DFT results

crystal  theory  remark  Rh-Si distance (new bond in the first product) [Å]  Rh-Si Mayer bond order (new bond in the first product)  Hirshfeld charge on the Rh in the first product [e]
gas-phase formation of Rh(SiCl3)(CO)2 and HCl from RhCl(CO)2 and SiHCl3 by silylation  ωB97X-D3(BJ)  an atom bridges the metal and another atom in the product  2.24  0.88  0.06